Calculated properties

## amorphous SiO2 surface with 4.1 OH groups per square nanometer, reaction O-H* + O-Al(OH)2* → (O)2Al(OH)* + H2O (condensation; following O-H* + AlMe3 → O-AlMe2* + CH4 and then O-AlMe2* + H2O → O-AlMe(OH)* + CH4 and then O-AlMe(OH)* + H2O → O-Al(OH)2* + CH4; the grafted Al is bonded to one O and one OH of the surface), simulation cell of area 1.45 nm²
rev-vdW-DF2//r2SCAN+rVV10 results
remark: not checked against measurements; one patch of a glass that a learned potential made
activation energy Ea: 0.58 eV
transition-state energy relative to the adsorbed products: 0.53 eV
overall barrier height including desorption, max(Ej − Ei) over all states i and later states j: 1.49 eV

## adsorbed CH3NCH2 on θ-CuAl2(101) with mixed Al/Cu termination
rev-vdW-DF2 results
nearest-neighbour C_ads–Al_surf distance: 2.00 Å
nearest-neighbour N_ads–Al_surf distance: 1.92 Å
nearest-neighbour N_ads–Cu_surf distance: 2.07 Å
maximum C–H bond distance in the adsorbate: 1.11 Å
maximum C–N bond distance in the adsorbate: 1.48 Å

## α-AlF3(01-12) decorated with a single added AlF3 unit, ligand transfer F* + Zn(acac)2 → acac* + ZnF(acac), which hands acac to the added Al atom (originally bonded to 5 F), cell area 1.92 nm²
HSE06-D3(BJ)//r2SCAN+rVV10 results
remark: r2SCAN+rVV10 missed its lab check on barriers; a higher saddle may lie on the way; a lower path may exist; the barrier may be largely the molecule's release from another site; the products lie above the transition state; the saddle covers only part of the step
intrinsic activation energy (relative to the adsorbed reactant): 1.65 eV
relative energy of the transition state, with the separated reactants as zero: -0.49 eV

## the reaction Ru(dmpd)2* + H* → Ru(dmpd)* + Hdmpd* on Ru(0001) precovered with 10.1 H per nm², 1.59 nm² cell, Hdmpd: 2,4-dimethyl-1,3-pentadiene, dmpd: 2,4-dimethylpentadienyl
harmonic transition-state theory on r2SCAN+rVV10//rev-vdW-DF2 results
remark: the same calculation in rev-vdW-DF2 missed its lab check on clean surfaces' barriers; the barrier may be far too high, as the path may not begin at the reactant's lowest pose; the layer rearranges into a higher form than its reference, and a lower one may exist; the search may have missed a lower arrangement of the layer; the path may rise further; a lower path may have been missed; only an estimate, as no saddle converged; may be too fast, as any rise to the separated fragments isn't counted
log10 of the site-normalized forward rate constant in s⁻¹ at unit coverages, 200 °C: -0.8
log10 of the site-normalized forward rate constant in s⁻¹ at unit coverages, 300 °C: 1.5

## Si-Ge bond oxidation in SiGe (modeled as a Si(OH)3-Ge(GeH3)3 cluster) by peracetic acid (PAA) in aqueous solution, 1 M etchant, +3 explicit H2O, multi-step oxidation
LC-ωPBE-D3(BJ)/SMD//B3LYP-D4 results
remark: this method missed its lab check; ωB97M-V's barriers for Ge and SiGe are far above those from measured etch rates
Gibbs free energy barrier at 25 °C (largest rise from the reactants or any preceding minimum): 85.9 kJ/mol
decadic logarithm of the Eyring–Polanyi rate per bond in s⁻¹ at 25 °C with etchant at 1 mol dm⁻³: -2.3

## reaction chd* → cyclo[CH2CHCHCHCHCH]* + H* on Rh(111) precovered with 1.9 (EtCp) per nm², 1.57 nm² cell, chd: 1,3-cyclohexadiene
harmonic transition-state theory on rev-vdW-DF2 results
remark: this method missed its lab check on clean surfaces' barriers; may be too fast, as any rise to the separated fragments isn't counted
log10 kf(200 °C) in s⁻¹: 10.4
log10 kf(300 °C) in s⁻¹: 10.9
log10 kf(400 °C) in s⁻¹: 11.2

## normal Al-O bond in the near-interface region of Al2O3 on GaN(0001), 1.1 Å into the amorphous Al2O3 from interface 2, the N face, (000-1), of GaN against Al2O3, total charge 0, reaction: among the atoms of Al-O + HF, a step that breaks Al-O and O-H and forms Al-O and O-H
r2SCAN meta-GGA results
remark: one path at one site in one model; not checked against measurements
IS energy referenced to the separated reactants, neutral site and gas-phase HF: -0.14 eV
EFS relative to neutral site + HF(g): 0.25 eV

## pristine AlN(10-10), band of the C-H stretch of CH3 bonded to N (the 5th highest in wavenumber of 6 such; one mode per cell) at the reacting site after the step Hf(NMe2)4 → Hf(NMe2)3* + NMe2*, simulation cell of 0.9 nm²
rev-vdW-DF2 results
remark: the product may have lower forms
ω_harm: 2811 cm^-1

## Na atom inserted into amorphous HfAl2O5, q = +1 e, Fermi level in mid-gap, arithmetic mean over the global-minimum sites of the cells
HSE06 on r2SCAN geometries results
remark: not checked against measurements; a learned potential made the glass; the glass settled further in some cells
dissolution energy with respect to a free Na atom: -2.75 eV

## BAs (space group F-43m) doped with Be to 1.1×10²¹ cm⁻³ (3.12% substitution of B), periodically doped with neutral impurities, r2SCAN cell parameters from before doping, excluding SOC
r2SCAN meta-GGA results
remark: the same calculation in HSE06 missed its lab check
theoretical change in the gap between the host-like VBM and CBM on doping: -0.051 eV

## tetragonal hafnia, Co at an interstitial site (Co_i)
r2SCAN meta-GGA results
remark: this charge state isn't settled
distance between Co and its nearest neighbor O in the +7 charge state: 1.74 Å
distance between Co and its nearest neighbor O in the +6 charge state: 1.78 Å
distance between Co and its nearest neighbor O in the +5 charge state: 1.84 Å
distance between Co and its nearest neighbor O in the +3 charge state: 1.88 Å
distance between Co and its nearest neighbor O in the +2 charge state: 1.98 Å
distance between Co and its nearest neighbor O in the 0 charge state: 2.02 Å

## HZO [Pc], Au dopant on a Hf site (Au_Hf), spin-polarized, total moment 1 μB at charge state -4 and 0 μB at charge state -5, not the lowest-energy structure but a metastable one at charge state -4
r2SCAN meta-GGA results
remark: one charge is never the lowest (negative U); it has rearranged away from the named sites; an unsure charge correction; the host also self-traps holes; such values missed their lab check
FWHM at 0 K of the luminescence from hole capture by a centre of charge -5: 0.44 eV

## clean, 2×1-reconstructed (001) face of silicon, band of the antisymmetric deformation of CH3 bonded to Si (2 modes per cell) at the reacting site after the step SiH3CH3(g) → SiH2CH3* + H* (at the two atoms of one dimer (bare Si and bare Ge)), simulation cell of 2.4 nm²
DFT (PBEsol) results
remark: not checked against measurements; the product may have lower forms
IR intensity per cell with the field normal to the surface: 4.9 km/mol

## niobium mononitride [P-6m2], Y diffusion by exchange with a vacancy, at a Nb lattice site with a paired Nb vacancy, rich limits bounded by the pure elements or by spontaneously forming vacancies, no competing compounds included
PBEsol on r2SCAN geometries results
remark: the same calculation in r2SCAN missed its lab check; diffusion in real samples may be far faster
Q with thermal equilibrium vacancies (Nb-rich limit): 6.13 eV
Q with thermal equilibrium vacancies (N-rich limit): 3.47 eV

## cyclo-C(CH3)CH2CH2CH2CH adsorption structure on Ir(100)
r2SCAN+rVV10//rev-vdW-DF2 results
remark: the same calculation in rev-vdW-DF2 missed its lab check on binding energies
ΔG_ads (harmonic approximation, 200 °C, 10 Pa): -0.80 eV
ΔG_ads (harmonic approximation, 300 °C, 10 Pa): -0.51 eV
ΔG_ads (harmonic approximation, 400 °C, 10 Pa): -0.22 eV

## O-site F in amorphous In-Ga mixed oxide ([In]:[Ga] = 1:2), at an O position whose bonds measured 1.89 and 2.10 Å to Ga and 2.21 and 2.24 Å to In before the defect was created
HSE06 hybrid DFT results
remark: a learned potential made the glass; not checked against measurements; one site in one model; may include the glass's own relaxation
Fermi level, counted upwards from the conduction band minimum, at which the ion takes two electrons and parts into a neutral O vacancy and a distant ion (charge +1): 0.51 eV

## aqueous oxidation of the Si-Si bond of SiH2-SiH2 in the ring SiH2(SiH2)5 (a cluster model of amorphous silicon) by H2O2, +3 explicit H₂O, c(etchant) = 1 mol/L, stepwise oxidation, alternative to the most favorable path found
ωB97M-V/C-PCM//B3LYP-D4 results
remark: this method missed its lab check
Gibbs free energy barrier at 25 °C (largest rise from the reactants or any preceding minimum): 142.8 kJ/mol

## reaction Hf(N(CH3)2)Cp(NH)* → Hf(N(CH3)2)(Cp)* + NH* on Hf/N-terminated HfN(100)
r2SCAN+rVV10//rev-vdW-DF2 results
remark: the same calculation in rev-vdW-DF2 missed its lab check
ETS − EIS, with the adsorbed reactant as initial state: 2.07 eV

## gas-phase dissociative electron attachment e⁻ + ZrCpF2 → ZrCpF⁻ + F
CCSD(T)//ωB97X-D3(BJ) results
remark: not checked against measurements; a ground state's spin is unsure
thermodynamic threshold (T = 0 K): 6.16 eV

## GaN/SiO2 heterostructure formed on the polar surfaces of GaN, Ga atom (bonded to 2 O at 1.78 to 1.95 Å and 2 N at 1.92 to 1.93 Å; 2.0 Å from the defect's centre; 0.7 Å into the GaN from the interface at the Ga face (0001) of GaN) at an N vacancy (charge -1; 1.3 Å into the GaN from the interface at the Ga face (0001) of GaN) in a stack
HSE06 ΔSCF results
remark: atoms' shifts narrowly missed their lab check; one small model of the interface; atoms move off their sites
Ga 2p chemical shift relative to the same atom in the absence of the defect: -0.30 eV

## nickel monoaluminide [Pm-3m], random substitution of nickel by fluorine, 6% of Ni sites, equivalent to 2.8 per 100 total lattice sites
LDA on PBEsol geometries results
remark: many defects may have changed form on relaxing
density of states at the Fermi level: 0.38 states/(eV atom)

## the reaction Ni(CH2CHCH2)(Cp)* → Ni(CH2CCH2)(Cp)* + H* on Si-terminated NiSi2(111) precovered with 5.2 I per nm², 1.15 nm² cell
r2SCAN+rVV10//rev-vdW-DF2 results
remark: the same calculation in rev-vdW-DF2 missed its lab check on clean surfaces' barriers; it binds differently on the clean surface; the clean surface's value is doubtful
ΔETS relative to the clean surface (gas-phase reference for both): 0.71 eV

## silicon carbide [F-43m], PKA on the C sublattice, 184-atom simulation box at 0 K, one trajectory at recoil energy 35.7 eV, 4 bonded Si neighbours, knock-on along [-0.2 -1 -0.57] at 29° to the direction towards one of them, Si atom 1.6 Å forward along the recoil axis and 0.9 Å off it
r2SCAN molecular dynamics results
excess potential energy over the defect-free crystal at t = 270.68 fs: 17.60 eV

## Zr(CH3)2* splitting into Zr(CH3)* and CH3* on the (110) facet of D0₂₃-ZrAl3, Al-terminated
optB88-vdW//rev-vdW-DF2 results
remark: the same calculation in rev-vdW-DF2 missed its lab check; the saddle has no imaginary mode on a rigid slab
ETS − EIS, with the adsorbed reactant as initial state: 0.91 eV